DFT results

Compound; System; Theory; Remark; Maximum depth reached by the incident Xe (zero at the highest slab atom, positive into the slab) [Å]; Closest-approach distance r_min of the projectile to any platinum atom [Å]; Maximum Pt recoil energy in the slab [eV]
bare Pt(111); one impact of a neutral 14.3 eV Xe atom, incident at 45° from the normal, on a line that passes 1.34 Å from Pt at the top and 1.03 Å from Pt at the top, slab at 0 K; r2SCAN molecular dynamics; one trajectory, not a mean; -1.51; 2.05; 3.42